Formula; System; Functional; Remark; Result
gaseous TaCl4(NEtMe); -; PBE0-D3(BJ); -; "min. d(Ta-Cl) (central atom–ligand) 2.309 angstrom; longest Ta-Cl bond length, centre to ligand 2.338 angstrom; distance from the central Ta to the ligand N atom 1.899 angstrom; IAO net atomic charge on the central tantalum atom 1.37 e; Bader charge of the central Ta atom 2.62 e"
isolated neutral Si–Sr atom pair; head-on impact, CM-frame energies, lowest electronic state obtained; scalar-relativistic ωB97M-V; not checked against measurements; "distance of closest approach at 1 eV 2.204 angstrom; distance of closest approach at 3 eV 1.939 angstrom; distance of closest approach at 10 eV 1.619 angstrom; distance of closest approach at 30 eV 1.337 angstrom; distance of closest approach at 100 eV 1.037 angstrom; distance of closest approach at 300 eV 0.750 angstrom"
gaseous IrOCl; name: chlorooxoiridium; ωB97M-V//ωB97X-D3(BJ); -; singlet-to-triplet electronic energy change 0.30 eV
bare Cu(100) surface; ordered monolayer of the thiol C6H6S (R-SH → RS* + ½ H2, R = phenyl), 2-molecule cell, 5.26 molecules/nm²; BEEF-vdW on rev-vdW-DF2 geometries; "this kind of calculation missed its lab check; without the metal adatoms that real thiolates bind; such changes were mostly too negative"; Φ_coated − Φ_uncoated -1.44 eV